Simulation summary

Crystal & System & Theory & Remark & Defect level (+1/-1) above EV of a-In₃GaZn₂O₈ [eV] \\
\hline
interstitial-type H defect near the boundary of non-crystalline HfO₂ on non-crystalline In₃GaZn₂O₈ & 3.6 Å into the amorphous In3GaZn2O8 from interface 2, bonded to 1 O at charge +1, bonded to 1 In at charge -1 & DFT-r2SCAN & one site in one model; one charge is only metastable; the same calculation in HSE06 missed its lab check & 2.43 \\